First-principles data

[PBE0-D3(BJ)/SMD//B3LYP-D4] H2O2 + Sc(OH)2(OScCl2(H2O))(H2O) → ScCl2(OOH)(H2O) + Sc(OH)3(H2O) in aqueous solution, un-ionized molecules at 1 M in pure water, without explicit solvation (remark: checked against only a few measurements): reaction Gibbs energy Δ_rG at 25 °C = 29.0 kJ/mol
[DLPNO-CCSD(T)/CBS//B3LYP-D4 plus ωB97M-V/SMD solvation] formation of AlBrCl2(H2O) and SbH3 from HBr and AlCl2(SbH2)(H2O) in aqueous solution, un-ionized molecules at 1 M in pure water, without explicit solvation (remark: checked against only a few measurements): reaction Gibbs energy Δ_rG at 25 °C = -107.9 kJ/mol
[DLPNO-CCSD(T)/CBS//B3LYP-D4 plus ωB97M-V/SMD solvation] formation of Si(OH)(NH2)3 and SiH4 from Si(NH2)3(SiH3) and H2O in aqueous solution, un-ionized molecules at 1 M in pure water, without explicit solvation (remark: checked against only a few measurements): reaction Gibbs energy Δ_rG at 25 °C = -122.6 kJ/mol
[r²SCAN-D4/SMD//B3LYP-D4] the aqueous reaction Si(OH)3(OS(O)2(OH)) + H2O2 → H2SO4 + Si(OH)3(OOH), undissociated molecules at 1 mol/L in pure water, no explicit solvent (remark: checked against only a few measurements): reaction Gibbs energy Δ_rG at 25 °C = 6.7 kJ/mol
[ωB97M-V/C-PCM//B3LYP-D4] reaction of Sn(OH)3(OSnF2(OH)) with HF in water to yield SnF3(OH) and Sn(OH)4, un-ionized molecules at 1 M in pure water, without explicit solvation (remark: checked against only a few measurements): reaction Gibbs energy Δ_rG at 25 °C = -16.4 kJ/mol
[ωB97M-V/C-PCM//B3LYP-D4] formation of HCl and Si(OH)2(SiH3)(OSiH3) from HOCl and Si(OH)2(SiH3)2 in aqueous solution, un-ionized molecules at 1 M in pure water, without explicit solvation (remark: checked against only a few measurements): reaction Gibbs energy Δ_rG at 25 °C = -466.6 kJ/mol
[PBE0-D3(BJ)/SMD//B3LYP-D4] the aqueous reaction H3PO4 + ZrF3(OSi(OH)3) → ZrF3(OP(O)(OH)2) + Si(OH)4, undissociated molecules at 1 mol/L in pure water, no explicit solvent (remark: checked against only a few measurements): reaction Gibbs energy Δ_rG at 25 °C = -5.0 kJ/mol
[ωB97M-V/SMD//B3LYP-D4] formation of H2O and Zn(OH)(OSH)(H2O)2 from H2O2 and Zn(OH)(SH)(H2O)2 in aqueous solution, un-ionized molecules at 1 M in pure water, without explicit solvation (remark: checked against only a few measurements): reaction Gibbs energy Δ_rG at 25 °C = -152.2 kJ/mol, reaction energy (electronic, no ZPE or thermal corrections) = -168.8 kJ/mol
[ωB97M-V/C-PCM//B3LYP-D4] formation of SiH(ONH2)(SiH3)(OSiH3) and SiH4 from NH2OH and SiH(SiH3)2(OSiH3) in aqueous solution, un-ionized molecules at 1 M in pure water, without explicit solvation (remark: checked against only a few measurements): reaction Gibbs energy Δ_rG at 25 °C = -102.5 kJ/mol
[LC-ωPBE-D3(BJ)/SMD//B3LYP-D4] aqueous reaction HF + H16Ge10O (SMILES [OH][Ge]12[GeH2][GeH]3[GeH2][GeH]([GeH2][GeH]([GeH2]3)[GeH2]1)[GeH2]2) → H17FGe10O (SMILES [OH][Ge]1([F])[GeH2][GeH]2[GeH2][GeH]([GeH3])[GeH2][GeH]([GeH2]2)[GeH2]1), un-ionized molecules at 1 M in pure water, without explicit solvation (remark: checked against only a few measurements; the continuum hydrates HF too weakly): reaction Gibbs energy Δ_rG at 25 °C = -7.5 kJ/mol
[ωB97M-V/SMD//B3LYP-D4] aqueous reaction HF + H5FO9Si6 (SMILES F[Si]12O[SiH]3O[SiH]4O[SiH](O3)O[SiH](O[SiH](O4)O1)O2) → H6F2O9Si6 (SMILES O[SiH]1O[SiH]2O[SiH](O1)O[SiH]1O[SiH](O2)O[Si](F)(F)O1), un-ionized molecules at 1 M in pure water, without explicit solvation (remark: checked against only a few measurements; the continuum hydrates HF too weakly): reaction Gibbs energy Δ_rG at 25 °C = -12.4 kJ/mol, reaction energy (electronic, no ZPE or thermal corrections) = -41.8 kJ/mol
[ωB97M-V/SMD//B3LYP-D4] aqueous reaction H2O + H16Ge10 (SMILES [GeH2]1[GeH]2[GeH2][GeH]3[GeH2][GeH]1[GeH2][GeH]([GeH2]2)[GeH2]3) → H18Ge10O (SMILES [OH][GeH2][GeH]1[GeH2][GeH]2[GeH2][GeH2][GeH2][GeH]([GeH2]1)[GeH2]2), un-ionized molecules at 1 M in pure water, without explicit solvation (remark: checked against only a few measurements): reaction Gibbs energy Δ_rG at 25 °C = 48.0 kJ/mol, reaction energy (electronic, no ZPE or thermal corrections) = 24.8 kJ/mol